Computed values

Hf on Mo's site beside O on S's site in free-standing monolayer 2H-MoS2 by rev-vdW-DF2 (remark: not checked against measurements) → formation energy when neutral (from hcp Hf, O2 gas, bcc Mo and α-S) -2.08 eV
Ti/2H-WSe2 (adatom on a free-standing monolayer, ε_xx = ε_yy = +4%) by rev-vdW-DF2 (remark: depends on the cell's size; the same atoms are lower as another defect; not checked against measurements) → neutral defect formation energy (hcp titanium reference) 3.29 eV
Al_Sn in free-standing puckered monolayer SnS by rev-vdW-DF2 (remark: a lower bound, as the guest's own compounds aren't counted; not checked against measurements) → neutral defect formation energy (Sn-rich, Al from fcc Al) -0.21 eV, neutral defect formation energy (S-rich, Al from fcc Al) -1.05 eV
silicon adatom on free-standing single-layer 1T-PtSe2 by rev-vdW-DF2 (remark: depends on the cell's size; the same atoms are lower as another defect; not checked against measurements) → formation energy when neutral (from diamond-structure Si) 1.12 eV
Cs adatom on free-standing monolayer h-BN by rev-vdW-DF2 (remark: the electrons may not be bound; not checked against measurements) → E^f[D^0] with bcc Cs as the Cs reservoir 0.45 eV
yttrium substituting for tungsten next to one hydrogen adatom in free-standing monolayer 2H-WS2 by r²SCAN+rVV10 (remark: the same atoms are lower as another defect; a lower bound, as the guest's own compounds aren't counted; not checked against measurements) → energy to form the neutral defect at the W-rich limit, taking Y from its hcp phase and H from gaseous H2 0.96 eV, energy to form the neutral defect at the S-rich limit, taking Y from its hcp phase and H from gaseous H2 -1.59 eV
substitutional defect Ru_Te in an unsupported 2H-MoTe2 sheet one monolayer thick by rev-vdW-DF2 (remark: not checked against measurements) → neutral formation energy from hcp Ru and solid Te 3.49 eV
P_O defect in a free-standing BiOCl monolayer by rev-vdW-DF2 (remark: not checked against measurements) → formation energy when neutral (from black P and O2 gas) 5.91 eV
V_S–W_Hf defect complex in free-standing 1L 1T-HfS2 by r²SCAN+rVV10 (remark: depends on the cell's size; a lower bound, as the guest's own compounds aren't counted; not checked against measurements) → formation energy at q = 0 under hafnium-rich conditions with body-centered cubic tungsten as the W source 5.06 eV, formation energy at q = 0 under sulfur-rich conditions with body-centered cubic tungsten as the W source 2.46 eV
substitutional Si on the Se site in freestanding 1T-ZrSe2 monolayer by rev-vdW-DF2 (remark: depends on the cell's size; a carrier spreads over the cell; not checked against measurements) → formation energy when neutral (from diamond-structure Si and solid Se) 3.56 eV
an adatom of Si on free-standing monolayer phosphorene by r²SCAN+rVV10 (remark: not checked against measurements) → formation energy when neutral (from diamond-structure Si) 1.92 eV
S site substituted by NO in free-standing 2D 1T-SnS2 by HSE (remark: a lower bound, as the guest's own compounds aren't counted; not checked against measurements) → E_f(q=0) under Sn-rich conditions with N and O from N2 and O2 gas, respectively 0.46 eV, E_f(q=0) under S-rich conditions with N and O from N2 and O2 gas, respectively 1.14 eV